First-principles data

We ran HSE06-D3(BJ)//r2SCAN+rVV10 on the reaction [CH3O3S]* + MoO2Cl2 → Cl* + [CH3O3S]MoO2Cl at a full inhibitor layer of methanesulfonic acid (bound by MeSO3H + NH2* → CH3SO3* + NH3; 3.4 per nm²) on amorphous Si3N4, surface groups: 4.3 NH2/nm² + 4.3 NH/nm² (1.16 nm² surface unit cell) (remark: not checked against measurements; from a constrained structure, not a true saddle; its edge-sharing tetrahedra may be unusually reactive; one patch of a glass that a learned potential made; the slab has a lower form) and found that its apparent activation energy relative to the separated reactants is 1.56 eV and its transition-state energy relative to the adsorbed state is 2.45 eV.

We ran optB88-vdW//r2SCAN+rVV10 on the reaction O-H* + HfCl4 → O-HfCl3* + HCl at a full inhibitor layer of butanoic acid (bound by nPrCOOH + OH* → C4H7O2* + H2O; 3.4 per nm²) on amorphous SiO2 with 4.1 OH per nm² (1.45 nm² cell) (remark: not checked against measurements; from a constrained structure, not a true saddle; one patch of a glass that a learned potential made; the slab has a lower form) and found that its apparent activation energy relative to the separated reactants is 0.36 eV, its transition-state energy relative to the adsorbed state is 2.03 eV and its increase in TS energy caused by the inhibitor, relative to the uninhibited surface, each at its best site is 1.05 eV.